{"formula": "MnPd4Zn5", "sg": "P4/mmm, tetragonal", "xc": "DFT-r2SCAN", "mean Bader basin volume V_Bader of Mn [Å³]": 13.1, "mean Bader basin volume V_Bader of Pd [Å³]": 16.9, "mean Bader basin volume V_Bader of Zn [Å³]": 11.9}
{"formula": "RbV3F9", "sg": "P6/mmm, hexagonal", "xc": "r2SCAN+U", "V 3d PDOS at EF (states/eV/V atom)": 1.07, "F 2p PDOS at EF (states/eV/F atom)": 0.042}
{"formula": "BaLaPtTe3", "sg": "Cmcm", "xc": "r2SCAN+rVV10", "barium electric field gradient (Vzz) [×10²¹ V/m²]": -3.15, "Ba-site field-gradient asymmetry parameter": 0.03, "Ba quadrupolar coupling constant CQ (absolute value) [MHz]": 18.0, "highest NQR transition frequency for Ba [MHz]": 8.99, "lanthanum electric field gradient (Vzz) [×10²¹ V/m²]": -1.92, "La-site field-gradient asymmetry parameter": 0.70}
{"formula": "Pd4BBi", "sg": "C2/c, monoclinic", "xc": "DFT-HSE06", "calculated energy gap including spin-orbit interaction [eV]": 0.00}
{"formula": "La5ScSe6", "sg": "C2/m", "xc": "r2SCAN+rVV10", "Drude plasma frequency [eV]": 4.49, "root-mean-square Fermi velocity [×10⁵ m/s]": 5.62, "bulk resistivity × electron mean free path [×10⁻¹⁶ Ω m²]": 14.7, "ħω_p,min [eV]": 4.38, "largest principal plasma frequency [eV]": 4.67, "electrical resistivity times electron mean free path (ρ·λ) for transport along the best axis [×10⁻¹⁶ Ω m²]": 13.9}
{"formula": "NiRuP6", "sg": "C2/m, monoclinic", "xc": "DFT-r2SCAN", "imaginary dielectric function ε2 (interband only) at 3 eV": 20, "imaginary dielectric function ε2 (interband only) at 5 eV": 14}
{"formula": "BaPdGe3", "sg": "I4mm", "xc": "DFT-r2SCAN", "atomic volume [Å³/atom]": 21.8}
{"formula": "BaCa2Pt", "sg": "Cmcm, orthorhombic", "xc": "DFT-r2SCAN", "resistivity–mean free path product along the worst axis [×10⁻¹⁶ Ω m²]": 45.1}
{"formula": "Rb2SrMnF6", "sg": "Fm-3m, cubic", "xc": "r2SCAN+U", "magnetic polarization J [T]": 0.33}
{"formula": "CaTc2F11", "sg": "I4/mcm, tetragonal", "xc": "DFT-r2SCAN", "atomic volume [Å³/atom]": 14.4}
{"formula": "LaCuMg2Se4", "sg": "Cmcm, orthorhombic", "xc": "DFT-r2SCAN", "mh* (∥ c) [m_0]": 0.99, "hole effective mass along b [m_0]": 1.2, "hole effective mass along the a axis [m_0]": 1.4}
{"formula": "Ca2Rh5InGa2", "sg": "P4/mbm", "xc": "DFT-r2SCAN", "spectral reflectance R(λ) at 450 nm [%]": 44, "spectral reflectance R(λ) at 550 nm [%]": 53, "spectral reflectance R(λ) at 633 nm [%]": 55, "spectral reflectance R(λ) at 650 nm [%]": 55}
{"formula": "La2In3Sn3", "sg": "Pmmm, orthorhombic", "xc": "DFT-r2SCAN", "mean Bader charge on lanthanum atoms [e]": 1.29, "mean Bader charge on indium atoms [e]": -0.27, "mean Bader charge on tin atoms [e]": -0.59}
{"formula": "In3AlSb4", "sg": "I-42m, tetragonal", "xc": "r2SCAN+rVV10", "DOS effective mass md* of the conduction band [m_0]": 0.041, "effective density of states in the conduction band at 300 K [per cm³]": 2.1e+17, "E_CB2 − E_CB1 [eV]": 0.80, "effective hole mass [m_0]": 0.34, "hole DOS mass mdh [m_0]": 0.91, "effective density of states in the valence band at 300 K [per cm³]": 2.2e+19}
{"formula": "MgFePd2", "sg": "P4/mmm, tetragonal", "xc": "DFT-r2SCAN", "resistivity–mean free path product along the worst axis [×10⁻¹⁶ Ω m²]": 15.0}
{"formula": "GdNb2O6", "sg": "P-1, triclinic", "xc": "DFT-r2SCAN", "elastic stiffness C11 [GPa]": 187, "elastic stiffness C12 [GPa]": 93.0, "elastic stiffness C13 [GPa]": 102, "elastic stiffness C22 [GPa]": 179, "elastic stiffness C23 [GPa]": 70.8, "elastic stiffness C33 [GPa]": 235}